Simulation summary

Compound  Symmetry  System  Method  Remark  Result
amorphous In-Ga-O with In:Ga = 2:1  -  O atom (bonded to 3 In and 1 Ga; 2.85 Å from the defect) at interstitial H (charge -1; as H on metal; nearest metals In at 1.8 Å, In at 2.0 Å, Ga at 2.7 Å, In at 3.5 Å and In at 3.6 Å)  r2SCAN  not checked against measurements; a learned potential made the glass; usually not the lowest form at this charge; includes a lasting rearrangement of the glass; without the cell's charged background, about 0.2 eV higher per unit of positive charge; with the core hole its sign may differ  initial-state O 1s binding-energy shift (relative to its element's mean in the defect-free film) 0.22 eV; initial-state O 1s binding-energy shift (relative to the same atom without the defect) 0.04 eV
OsAl  Pm-3m  rhodium incorporated on the osmium sublattice  r2SCAN  not checked against measurements  solution energy (against bulk Rh and bulk Os) -1.45 eV